| formula | functional | remark | result |
|---|---|---|---|
| a-Al$_{0.7}$Zr$_{0.3}$O$_{1.2}$N$_{0.3}$ in contact with 4H-SiC | dielectric-dependent PBE0 | a learned potential made the glass | calculated E$_g$,ins 5.180 eV |
| R-3m AgScO2(01-12) on F-43m BeSe(100) | r²SCAN+rVV10 with HSE06 band edges | - | hole barrier from AgScO$_2$ into BeSe -1.08 eV; electron barrier from BeSe into AgScO$_2$ -0.90 eV |